Simulation summary

Task: estimate the r²SCAN result for mode I cleavage on (0001) in BeO (P6_3mc, #186) (wurtzite phase, 1.65 Å gap between atomic planes at the cut, one surface ending in Be, the other in O) (remark: may depend on the slab's thickness).
Answer: decohesion energy for complete rigid separation 9.835 J/m2

Task: estimate the r²SCAN result for cleavage through a sheet of interstitial B in the (001) plane of MoSi2 (I4/mmm) (C11b structure, 2.44 B per nm² or 1 per 4 primitive cells of the plane, neutral cell, cut between atomic planes 1.33 Å apart, with Si outermost on both sides).
Answer: rigid decohesion energy at an opening of 0.25 Å 0.365 J/m2, rigid decohesion energy at an opening of 0.45 Å 0.949 J/m2, rigid decohesion energy at an opening of 0.53 Å 1.205 J/m2, rigid decohesion energy at an opening of 0.65 Å 1.589 J/m2, rigid decohesion energy at an opening of 0.9 Å 2.323 J/m2 and rigid decohesion energy at an opening of 1.4 Å 3.327 J/m2

Task: estimate the r²SCAN result for mode I cleavage on (10-11) in TaN (P-62m, #189) (ε-phase structure, cleaved between atomic planes 0.53 Å apart, N-terminated on both faces) (remark: r2SCAN probably overstates the clean faces' magnetism).
Answer: rigid decohesion energy at an opening of 1.4 Å 4.825 J/m2, rigid decohesion energy at an opening of 1.9 Å 5.365 J/m2, rigid decohesion energy at an opening of 2.6 Å 5.677 J/m2, rigid decohesion energy at an opening of 3.6 Å 5.822 J/m2 and decohesion energy for complete rigid separation 5.861 J/m2

Task: estimate the r²SCAN result for mode I cleavage on (101) in Bi2O2Se (I4/mmm, #139) (anti-ThCr2Si2-type structure, cut between atomic planes 1.10 Å apart, with Bi outermost on both sides).
Answer: rigid decohesion energy at an opening of 1.4 Å 1.132 J/m2, rigid decohesion energy at an opening of 1.9 Å 1.381 J/m2, rigid decohesion energy at an opening of 2.6 Å 1.566 J/m2, rigid decohesion energy at an opening of 3.6 Å 1.666 J/m2 and decohesion energy for complete rigid separation 1.707 J/m2

Task: estimate the r²SCAN result for mode I cleavage on (110) in AlN (F-43m, #216) (both surfaces Al–N terminated, initial interplanar distance 1.54 Å at the cleavage plane).
Answer: rigid decohesion energy at an opening of 0.15 Å 0.220 J/m2, rigid decohesion energy at an opening of 0.3 Å 0.736 J/m2, rigid decohesion energy at an opening of 0.45 Å 1.386 J/m2, rigid decohesion energy at an opening of 0.52 Å 1.705 J/m2, rigid decohesion energy at an opening of 0.6 Å 2.071 J/m2 and rigid decohesion energy at an opening of 0.8 Å 2.941 J/m2

Q: What does r²SCAN give for mode I cleavage on (001) in NbP (I4_1md, #109) (structure type: NbAs, bulk layer spacing at the cut: 1.91 Å, terminations of the two faces: Nb/P) (remark: r2SCAN probably overstates the clean faces' magnetism)?
A: The rigid decohesion energy at an opening of 1.4 Å is 3.535 J/m2, the rigid decohesion energy at an opening of 1.9 Å is 4.164 J/m2, the rigid decohesion energy at an opening of 2.6 Å is 4.544 J/m2, the rigid decohesion energy at an opening of 3.6 Å is 4.711 J/m2 and the decohesion energy for complete rigid separation is 4.810 J/m2.